LAK on r²SCAN geometries gives an O atom (neighbours Ga at 1.87 Å (which has 4 O), Zn at 1.89 Å (4 O), Zn at 1.94 Å (4 O); 2.39 Å from the defect) at interstitial H (charge 0; as H on metal; nearest metals Zn at 1.8 Å, Ga at 2.2 Å, Zn at 2.4 Å, Zn at 2.6 Å and Ga at 2.7 Å) in InGaZnO4 quenched into the amorphous state at 3 K ps⁻¹ (remark: a learned potential made the glass; this form is never the stable one in HSE06) an isotropic ¹⁷O hyperfine coupling of -34.8 MHz, a principal ¹⁷O hyperfine value (smallest in size) of -10.9 MHz, a principal ¹⁷O hyperfine value (middle in size) of -11.4 MHz and a principal ¹⁷O hyperfine value (largest in size) of -82.2 MHz.